Simulation summary

Crystal & Symmetry & System & Theory & Remark & A$_{iso}$(³¹P) [MHz] & ³¹P dipolar HFC A$_{dip}$ (A∥ = A$_{iso}$ + 2A_dip) [MHz] \\
\hline
zinc-blende InP & F-43m & S on P's site next to a vacancy of P, charge +1, spin 1/2, about C1 symmetry, nucleus: P with 4 In at 2.54 to 2.56 Å, 2.56 Å from the atom with the most spin & DD-PBE0 on HSE06 geometries & this charge is never the stable one; the isotropic part lacks core polarization & 125 & 23.3 \\
zinc-blende GaP & F-43m & Si on P's site, charge 0, spin 1/2, about Cs symmetry, nucleus: P with 4 Ga at 2.36 to 2.37 Å, 3.88 Å from the atom with the most spin, mean of 2 alike & r2SCAN on HSE06 geometries & probably depends on the cell's size; sensitive to the k-mesh; the isotropic part lacks core polarization & 26.7 & 17.9 \\
α-quartz SiO2 & P3221 & Ga on Si's site next to P on Si's site, charge +1, spin 1/2, about C1 symmetry, nucleus: P with 4 O at 1.50 to 1.54 Å, part of the defect, 4.32 Å from the atom with the most spin & r2SCAN on HSE06 geometries & HSE06, which gave the structure, may spread the hole too far; the isotropic part lacks core polarization & -1.96 & 0.21 \\
wurtzite gallium mononitride & - & complex formed by a phosphorus dopant on a nitrogen site and a nitrogen interstitial, charge 0, spin 1/2, about Cs symmetry, nucleus: P with 1 N at 1.61 Å and 4 Ga at 2.17 to 2.67 Å, part of the defect and with the most spin & r2SCAN on HSE06 geometries & the isotropic part lacks core polarization & 236 & 218 \\